DFT results

Q: What does rev-vdW-DF2 give for Ge-site Bi (Bi_Ge) (site 1 of 2) in hexagonal Pd2Ge (16.7% Bi)?
A: The DOS near E_F (about ±0.4 eV) is 0.216 states/eV per atom.

Q: What does DFT (LDA) give for neutral antisite Al on the Mo sublattice (Al_Mo) (site 3 of 3) in trigonal NbMo3Al2C2 [P3m1] (32-atom cell)?
A: The DOS near E_F (about ±0.4 eV) is 0.535 states/eV per atom.

Task: estimate the DFT-PBEsol result for neutral antisite Sb on the Au sublattice (Sb_Au) in tetragonal La2AuSb4 [P-4m2] (28-atom cell).
Answer: DOS near E_F (about ±0.4 eV) 0.421 states/eV per atom

Task: estimate the SCAN result for monoclinic Ti3Pt4Si4 [C2/m].
Answer: DOS near E_F (about ±0.4 eV) 0.469 states/eV per atom

Task: estimate the r2SCAN+SOC result for Nb-site Sc (Sc_Nb) in rocksalt NbC [Fm-3m] (1 in 16).
Answer: DOS near E_F (about ±0.4 eV) 0.350 states/eV per atom

Task: estimate the DFT-r2SCAN result for O-site Cl (Cl_O) in tetragonal NiAl2O4 [I41/amd] (1 in 16).
Answer: DOS near E_F (about ±0.4 eV) 0.048 states/eV per atom, spin polarisation near the Fermi level -99.69 %, net spin magnetization integrated over the cell 7 μB and largest atomic spin magnetic moment 1.677 μB

Task: estimate the r2SCAN+rVV10 result for monoclinic Fe3Co3PdNi9 [Pm].
Answer: DOS near E_F (about ±0.4 eV) 0.779 states/eV per atom, spin polarisation near the Fermi level -66.35 % and largest atomic spin magnetic moment 3.134 μB

Q: What does DFT-r2SCAN give for W-site Ta (Ta_W) in D019 WIr3 (16.7% Ta)?
A: The DOS near E_F (about ±0.4 eV) is 0.507 states/eV per atom.

Task: estimate the DFT-PBEsol result for Ag-site Rh (Rh_Ag) in α′-Ag3In (1 in 24) (remark: doubtful: the average over energy may be far from the value at the Fermi level itself, and can even change the other way).
Answer: DOS near E_F (about ±0.4 eV) 0.338 states/eV per atom

Q: What does LDA (VWN) give for L12 Ni3Si?
A: The DOS near E_F (about ±0.4 eV) is 0.633 states/eV per atom.

Task: estimate the optB88-vdW result for Ti-site Zr (Zr_Ti) in cubic Ti2WAl [Fm-3m] (1 in 16).
Answer: DOS near E_F (about ±0.4 eV) 0.693 states/eV per atom

Q: What does rev-vdW-DF2 give for Zr7TiCo4 [Imma] (far pair)?
A: The DOS near E_F (about ±0.4 eV) is 1.149 states/eV per atom.

Task: estimate the DFT-r2SCAN result for orthorhombic CuGe2P3 [Imm2].
Answer: DOS near E_F (about ±0.4 eV) 0.078 states/eV per atom

Q: What does r2SCAN+SOC give for Sr-site La (La_Sr) in monoclinic SrAuSbSe3 [P21/m] (1 in 4)?
A: The DOS near E_F (about ±0.4 eV) is 0.160 states/eV per atom.

Q: What does EV93 give for a neutral In vacancy (V_In) (6-fold site) in trigonal Cu2In3 [P-3m1] (30-atom cell)?
A: The DOS near E_F (about ±0.4 eV) is 0.347 states/eV per atom.

Task: estimate the DFT-PBEsol result for tetragonal Au5AgSb [P4/mmm].
Answer: DOS near E_F (about ±0.4 eV) 0.402 states/eV per atom

Q: What does DFT-HSE06 give for Al-site Ge (Ge_Al) (next to 12 Sc) in monoclinic Sc5Al3 [C2/m] (1 in 12)?
A: The DOS near E_F (about ±0.4 eV) is 0.662 states/eV per atom.

Task: estimate the DFT-r2SCAN result for orthorhombic Hf2ZrCo4Si4 [Immm].
Answer: DOS near E_F (about ±0.4 eV) 0.619 states/eV per atom and energy relative to the composition-weighted average of Hf3Co4Si4 and Zr3Co4Si4 in their Immm forms -16.26 meV atom⁻¹

Task: estimate the DFT-HSE06 result for tetragonal CaMgNiGe2 [I-4m2].
Answer: DOS near E_F (about ±0.4 eV) 0.344 states/eV per atom

Task: estimate the OFR2 result for triclinic La3SnO3 [P-1] (remark: doubtful).
Answer: DOS near E_F (about ±0.4 eV) 0.221 states/eV per atom

Q: What does DFT-r2SCAN give for a neutral W vacancy (V_W) (site 2 of 2) in orthorhombic TiW2MoAl12 [Pmm2] (32-atom cell)?
A: The DOS near E_F (about ±0.4 eV) is 0.315 states/eV per atom.

Task: estimate the r2SCAN+rVV10 result for Ru-site Bi (Bi_Ru) in K2NiF4-type Sr2RuO4 (1 in 5).
Answer: DOS near E_F (about ±0.4 eV) 0.368 states/eV per atom

Task: estimate the HSEsol result for orthorhombic Ti4NiAl7 [Immm].
Answer: DOS near E_F (about ±0.4 eV) 0.364 states/eV per atom

Q: What does DFT (LDA) give for U-site Ta (Ta_U) in tetragonal URhGa5 [P4/mmm] (1 in 4) (remark: doubtful)?
A: The DOS near E_F (about ±0.4 eV) is 0.725 states/eV per atom, the spin polarisation near the Fermi level is 1.71 %, the net spin magnetization integrated over the cell is 1.981 μB and the largest atomic spin magnetic moment is 1.357 μB.